Computed values

[r²SCAN+SOC] PtPd3 [No. 139], (100) face, thickness t = 5.8 Å: surface energy σ = 1.83 J/m²
[HSEsol] MnWO4 [No. 63], v_W^{0} center, supercell of 36 atoms (remark: not the ground state; doubtful): calculated largest spacing between adjacent energy levels near the Fermi level = 1.647 eV, calculated E_LUMO − E_HOMO = 1.647 eV, M_tot per cell = 26 μ_B, maximum atom-resolved spin moment = 4.384 μ_B
[HISS] EuI2 [No. 62], (001) face, thickness t = 8.2 Å: magnetic moment per atom = 2.33 μB/atom
[PBEsol] tetragonal SrTiO3 [I4/mcm], Ru substituting for Sr, 1 in 8: cell length a = 5.445 angstrom, lattice constant c = 7.830 angstrom, average distance from the dopant site to its 12 nearest neighbors = 2.717 angstrom, volumetric strain based on volume per atom = -1.253 %
[HSEsol] CaMnF6 [No. 12]: calculated electronic band gap = 5.49 eV
[HSE06] BaIrP [P213], C substituting for P, 1 in 16: density of states N(E) averaged over approximately E_F ± 0.4 eV = 0.289 states/eV per atom
[r²SCAN+D3(BJ)] Ta2W2S7Te [No. 156], Al_W center (next to 3 S and 3 Te), 1 out of 8: cell length a = 3.294 angstrom, lattice constant c = 25.08 angstrom, average distance from the dopant site to its 6 nearest neighbors = 2.649 angstrom, volumetric strain based on volume per atom = 0.558 %
[PBEsol] YbNi2Ge2 [No. 139], (100) face, thickness t = 8.0 Å: electron work function = 4.21 eV
[r2SCAN] CaIr2Ge2 [No. 139], Ru_Ir center, 1 out of 10: density of states N(E) averaged over approximately E_F ± 0.4 eV = 0.292 states/eV per atom
[r²SCAN+D3(BJ)-ATM+SOC] CsRbAs3 [No. 69], Sr_Cs center, 1 out of 6 (remark: doubtful: it includes the strain energy of another functional's geometry): substitution energy E_sub = 0.34 eV
[PBEsol] UBi2 [No. 129], (100) face, thickness t = 4.4 Å (remark: not the ground state; doubtful): density of states N(E) averaged over approximately E_F ± 0.2 eV = 2.656 states/eV per atom
[PBEsol] Hf2ScRu4In [No. 10]: formation energy per atom = -0.55 eV per atom
[r²SCAN+rVV10] Zn3Se2Te [C222], Fe substituting for Zn (next to 3 Se and 1 Te), 1 in 12 (remark: doubtful: it includes the strain energy of another functional's geometry): substitution energy E_sub = 1.22 eV
[HSE06] NbWMo2 [No. 216], (110) face, thickness t = 9.0 Å: calculated electronic band gap = 0.00 eV
[HSE06] Co4AgSe8 [No. 216], (001) face, thickness t = 10.0 Å: calculated electronic band gap = 0.00 eV
[GAM] HgSe [Pmmn], (001) surface, 19.2 Å film: electron work function = 4.50 eV
[HSE06] Li4NpO5 [No. 87]: calculated E_LUMO − E_HOMO = 3.925 eV, maximum atom-resolved spin moment = 1.228 μ_B
[optB88-vdW] Ta3V3Rh2 [No. 155], (10-10) face, thickness t = 10.0 Å (remark: doubtful: it includes the strain energy of another functional's geometry): surface energy σ = 3.00 J/m²
[HSE06] Ni3Sn2 [No. 166]: density of states N(E) averaged over approximately E_F ± 0.2 eV = 0.405 states/eV per atom
[HSEsol] Ba4LaO5 [I4], (100) surface, 12.8 Å film: electron work function = 2.39 eV
[vdW-DF3-opt2] Ti8N3O [No. 12]: density of states N(E) averaged over approximately E_F ± 0.4 eV = 0.769 states/eV per atom
[HSE03] HfCu2 [No. 191], (11-20) face, thickness t = 10.6 Å: calculated electronic band gap = 0.00 eV
[PBEsol] ZrWO4 [No. 141], (110) face, thickness t = 3.5 Å: electron work function = 3.45 eV
[PBEsol] CsK2InF4 [No. 8]: average electron effective mass = 0.78 m0